Computed values

We ran HSE06 on AsP3 [R3] and found that its theoretical band-gap energy is 1.70 eV.

When NiCuGaAl [F-43m] is calculated with r2SCAN, the cell volume per atom is 12.3 Å³/atom.

We ran r2SCAN+rVV10 on GaAlSe3 [P-3m1] and found that its theoretical lowest direct bandgap is 1.50 eV.

We ran optB86b-vdW on K4AuO [Cmcm] and found that its enthalpy of formation is -0.70 eV per atom.

We ran r2SCAN on Li6C3Cl2 [P21/c] and found that its r2SCAN phonon thermal conductivity in the a direction at room temperature from Boltzmann transport theory is 1.97 W/m-K, its b-axis κl at room temperature obtained by solving the BTE with the r²SCAN functional is 1.95 W/m-K, its r2SCAN BTE lattice thermal conductivity along c at room temperature is 1.72 W/m-K, its MFP below which phonons contribute 50% of κ_lat at room temperature (r²SCAN, BTE) is 11.1 nm, its isotopically pure average lattice thermal conductivity at room temperature (r2SCAN, BTE) is 1.91 W/m-K and its Γ_4ph/Γ_total of heat-carrying phonons at room temperature (r2SCAN, BTE) is 15.2 %.

We ran r2SCAN on SrLaY3Ge3O13 [P63] and found that its volumetric mass density is 5.37 g/cm3, its energy relative to the most stable decomposition products is 27 meV per atom and its crystal binding energy relative to isolated atoms is 6.17 eV per atom.

When TiWO5 [P21/c] is calculated with r2SCAN, the cell volume per atom is 11.2 Å³/atom.

When SnWO4 (tin(II) tungstate) [P213] (temperature: 300) is calculated with Boltzmann equation in PET-MAD, on a structure that the potential relaxed and DFT didn't, the MLIP-BTE average phonon linewidth normalized by frequency at room temperature is 23.40 %.

When CsZnBiAs [I4/mmm] is calculated with r2SCAN+rVV10, the compression modulus is 28 GPa.

When Be2SiO4 [R-3] is calculated with harmonic phonons in HSE06 (as a correction to r2SCAN's), the HSE06 frequency of the softest zone-centre optic mode (negative when imaginary) is 161 cm-1, the ω_max(Γ) (HSE06, no LO-TO splitting) is 1037 cm-1, the minimum phonon frequency over cell-doubling q-points from HSE06 (negative values denote imaginary frequencies) is 103 cm-1, the HSE06 imaginary soft-mode frequency (most negative value, 0 if none) is 0 cm-1, the upper limit of the HSE06 phonon spectrum is 1125 cm-1 and the first moment of the normalized HSE06 phonon DOS is 600 cm-1.

When Cu2InSbS4 [Cmc21] is calculated with r2SCAN+rVV10, the theoretical band-gap energy is 0.55 eV.

We ran r2SCAN+rVV10 on Ba3La2Ge2S4 [R-3m] and found that its compression modulus is 57 GPa.

When the (210) facet of TaOsAs [Pnma] is calculated with r2SCAN+rVV10, the WF is 4.79 eV.

When ordered Mg0.5Zn0.5O [P-4m2] (temperature: 300) is calculated with r2SCAN, the r2SCAN-BTE phonon thermal conductivity at room temperature, maximised over all directions is 47.12 W/m-K, the isotopically pure average lattice thermal conductivity at room temperature (r2SCAN, BTE) is 46.43 W/m-K, the Γ_4ph/Γ_total of heat-carrying phonons at room temperature (r2SCAN, BTE) is 5.8 %, the MFP below which phonons contribute 50% of κ_lat at room temperature (r²SCAN, BTE) is 90.3 nm, the r2SCAN phonon thermal conductivity in the a direction at room temperature from Boltzmann transport theory is 47.12 W/m-K and the b-axis κl at room temperature obtained by solving the BTE with the r²SCAN functional is 47.12 W/m-K.

When ScSe (scandium monoselenide) [P63/mmc] is calculated with r2SCAN, the compression modulus is 87 GPa.

When rock salt dysprosium monobismuthide is calculated with r2SCAN, the cell volume per atom is 31.2 Å³/atom.

When the (101) surface of LaNi2P2 [I4/mmm] (no spin) is calculated with r2SCAN, the WF is 4.52 eV.

We ran r2SCAN on CaNiOs3Sb12 [R-3] and found that its volumetric mass density is 8.73 g/cm3, its crystal binding energy relative to isolated atoms is 3.86 eV per atom and its DOS(EF) is 0.002 per eV per atom.

When LaZnSbO [P4/nmm] is calculated with r2SCAN+rVV10, the enthalpy of formation is -1.97 eV per atom.

We ran r2SCAN on Cu2SCl [P-4m2] and found that its cell volume per atom is 18.5 Å³/atom.

We ran r2SCAN on wurtzite GaN [P63mc] (temperature: 300) and found that its r2SCAN-BTE phonon thermal conductivity at room temperature, maximised over all directions is 232.21 W/m-K, its isotopically pure average lattice thermal conductivity at room temperature (r2SCAN, BTE) is 314.34 W/m-K, its Γ_4ph/Γ_total of heat-carrying phonons at room temperature (r2SCAN, BTE) is 6.0 %, its MFP below which phonons contribute 50% of κ_lat at room temperature (r²SCAN, BTE) is 357.8 nm, its r2SCAN phonon thermal conductivity in the a direction at room temperature from Boltzmann transport theory is 229.73 W/m-K and its b-axis κl at room temperature obtained by solving the BTE with the r²SCAN functional is 229.73 W/m-K. When it is measured, the thermal conductivity is 2 W/(cm K) (single crystal, 1e+18 carriers per cm³, in the basal plane, 298 K, n-type, laser flash).

When the (210) facet of La8Ga2Ti2O19 [Pm] is calculated with r2SCAN, the surface energy γ is 0.67 J m⁻².

When ReB2-type tungsten diboride is calculated with r2SCAN, intrinsic part, bands filled at 300 K, the r2SCAN SHC is -532 ħ/e S/cm and the r²SCAN intrinsic SHC for a spin current polarized along its flow direction is 111 ħ/e S/cm.

We ran r2SCAN+D4 on the (0001) surface of Y2TaC2 [P-3m1] and found that its WF is 4.01 eV.

We ran r2SCAN on Cd2GaF7 [P21/c] and found that its volumetric mass density is 6.04 g/cm3, its energy relative to the most stable decomposition products is 31 meV per atom and its crystal binding energy relative to isolated atoms is 3.74 eV per atom.

When KLuO2 [R-3m] is calculated with HSE06, the electronic dielectric constant is 3.24, the frequency of the softest optical mode at the Brillouin-zone center is 101 cm-1 and the ω_max(Γ) with LO–TO splitting is 527 cm-1.

We ran Boltzmann equation in PET-MAD, on a structure that the potential relaxed and DFT didn't on La4O4S3 [Amm2] (temperature: 300) and found that its wave-like tunneling fraction of κL at room temperature from the Boltzmann transport equation with a machine learning potential is 3.80 %, its relative weight of the four-phonon channel in the scattering of phonons that carry heat, from MLIP-based Boltzmann transport at room temperature is 6.6 % and its mean free path above which phonons carry half of the heat at room temperature (Boltzmann transport, machine-learned potential) is 32.6 nm.

When Ag2MgSiTe4 [I-42m] is calculated with r2SCAN+rVV10, the volumetric mass density is 5.25 g/cm3, the energy relative to the most stable decomposition products is 30 meV per atom and the crystal binding energy relative to isolated atoms is 3.17 eV per atom.

When Ho5In3Al [P63/mcm] is calculated with PBEsol, the enthalpy of formation is -0.45 eV per atom.

We ran Boltzmann equation in PET-MAD, on a structure that the potential relaxed and DFT didn't on KAl2GeAs [P63mc] (temperature: 300) and found that its lattice thermal conductivity along the most conductive direction at room temperature from the Boltzmann transport equation with a machine-learned potential is 7.36 W/m-K, its MLIP-BTE phonon thermal conductivity at room temperature, minimised over all directions is 1.76 W/m-K, its MLIP-based Boltzmann-transport lattice thermal conductivity anisotropy (highest/lowest direction) at room temperature is 4.19, its isotopically pure mean κL at room temperature (MLIP, BTE) is 5.57 W/m-K, its wave-like tunneling fraction of κL at room temperature from the Boltzmann transport equation with a machine learning potential is 1.59 % and its relative weight of the four-phonon channel in the scattering of phonons that carry heat, from MLIP-based Boltzmann transport at room temperature is 12.7 %.

We ran r2SCAN on RhIrO4 [P-421m] and found that its magnetic moment per atom is 0.00 μB per atom.

When ZnBe3Se4 [I-42m] (carriers: holes) is calculated with PBEsol, with HSE06's band energies, the hole mobility along the highest-mobility axis (full matrix elements) is 150 cm²/Vs, the in-plane hole mobility (ab plane of a tetragonal, trigonal or hexagonal crystal) is 150 cm²/Vs, the μh along c (tetragonal, trigonal or hexagonal) is 130 cm²/Vs, the weighted hole mobility μ(m*_DOS/me)^(3/2) is 61 cm²/Vs, the momentum relaxation time τm for holes is 52 fs and the thermopower magnitude at a hole density of 10¹⁸ cm⁻³ from the same model is 400 μV/K.